First-principles data

SOGGA gives W2Ru3Pt3 in P-6m2 a density of states within about 0.2 eV of the Fermi level of 0.631 states/eV per atom.